{"compound": "alpha-Al2O3", "system": "Zn–Cu defect pair (Zn_Al–Cu_i), charge +1, spin 1/2, about C1 symmetry, nucleus: O with 3 Al at 1.84 to 1.96 Å, 1 Cu at 2.09 Å and 1 Zn at 2.11 Å, 2.09 Å from the atom with the most spin", "method": "HSE06 hybrid DFT", "isotropic ¹⁷O hyperfine coupling a [MHz]": 4.03, "axial ¹⁷O hyperfine coupling b (A∥ = a + 2b) [MHz]": -0.60, "quadrupole coupling eQVzz/h of ¹⁷O [MHz]": 1.53, "field-gradient asymmetry η": 0.70, "net spin on the atom (in its Voronoi cell) [electrons]": -0.005, "net p spin on the atom (in its PAW sphere) [electrons]": -0.003}
{"compound": "ordered Hf0.5Zr0.5O2", "space_group": "Pc", "system": "Sr–Y defect pair (SrHf–YHf), polar orthorhombic phase, Hf and Zr in alternate (001) planes, charge 0, spin 1/2, about C1 symmetry, nucleus: O with 2 Zr at 2.07 to 2.26 Å, 1 Hf at 2.15 Å and 1 O at 2.30 Å, 2.3 Å from the atom with the most spin", "method": "DD-PBE0 on HSE06 geometries", "remark": "a lower, rearranged state exists", "isotropic ¹⁷O hyperfine coupling a [MHz]": -41.7, "axial ¹⁷O hyperfine coupling b (A∥ = a + 2b) [MHz]": -43.5, "quadrupole coupling eQVzz/h of ¹⁷O [MHz]": -3.88, "net spin on the atom (in its Voronoi cell) [electrons]": 0.264}
{"compound": "monoclinic HfO2", "space_group": "P2_1/c", "system": "Sn–Cu defect pair (Sn_Hf–Cu_i), charge 0, spin 1/2, about C1 symmetry, nucleus: O with 1 Sn at 2.15 Å and 3 Hf at 2.15 to 2.23 Å, 2.15 Å from the atom with the most spin", "method": "HSE06 hybrid DFT", "remark": "this charge is never the stable one", "isotropic ¹⁷O hyperfine coupling a [MHz]": -43.6, "axial ¹⁷O hyperfine coupling b (A∥ = a + 2b) [MHz]": -8.17, "quadrupole coupling eQVzz/h of ¹⁷O [MHz]": -1.50, "field-gradient asymmetry η": 0.46, "net spin on the atom (in its Voronoi cell) [electrons]": 0.057, "net s spin on the atom (in its PAW sphere) [electrons]": 0.005}
{"compound": "baddeleyite (ZrO2)", "system": "Hf–Si defect pair (HfZr–SiZr), charge -1, spin 1/2, about C1 symmetry, nucleus: O with 1 Si at 1.66 Å, 1 Hf at 2.12 Å and 1 Zr at 2.22 Å, 1.66 Å from the atom with the most spin", "method": "PBEsol on HSE06 geometries", "isotropic ¹⁷O hyperfine coupling a [MHz]": -59.9, "axial ¹⁷O hyperfine coupling b (A∥ = a + 2b) [MHz]": -8.13, "quadrupole coupling eQVzz/h of ¹⁷O [MHz]": -3.10, "net spin on the atom (in its Voronoi cell) [electrons]": 0.053}